Task: estimate the DD-PBE0 on HSE06 geometries result for a Hg_Sn center in tetragonal rutile tin dioxide (charge 0, spin 1, about D2h symmetry, nucleus: Sn with 6 O at 2.06 to 2.07 Å, 5.73 Å from the atom with the most spin, mean of 8 alike) (remark: the isotropic part lacks core polarization).
Answer: a_iso(¹¹⁹Sn) 7.18 MHz and anisotropic ¹¹⁹Sn hyperfine coupling constant b (A∥ = a + 2b) -0.18 MHz